Computed values

According to vdW-DF-cx, Ba2CuP2 (C2/m, No. 12) has a net moment of 0.00 μB/atom.

At the r2SCAN+rVV10 level, MgIn2SnAs4 (I-4) shows a net moment of 0.00 μB/atom.

According to r²SCAN, Y5Pt2In4 (Pbam) has a net moment of 0.00 μB/atom.

According to r²SCAN, Si2HCl (P3m1, No. 156) has a net moment of 0.00 μB/atom.

At the r2SCANh level, Pt31GeS32 (Amm2, No. 38) shows a net moment of 0.00 μB/atom.

According to r²SCAN, Na2AcNiAl21O35 (P-1, No. 2) has a net moment of 0.00 μB/atom.

According to r2SCAN+U, V2Mo3O12 (Pca2_1, No. 29) has a net moment of 0.00 μB/atom.

At the r2SCANh level, Mg24IrMo6ReN32 (Cm, No. 8) shows a net moment of 0.00 μB/atom.

At the r²SCAN level, Ni3Pt8Zn (P-3m1, No. 164) shows a net moment of 0.00 μB/atom.

At the r²SCAN level, Sr3Mg4ON4 (R-3m, No. 166) shows a net moment of 0.00 μB/atom.

At the r²SCAN level, Y2(CO3)3 (Amm2, No. 38) shows a net moment of 0.00 μB/atom.

At the r²SCAN level, Ba2IrO4 (I4/mmm, No. 139) (remark: the magnetic order is undecided) shows a net moment of 0.12 μB/atom.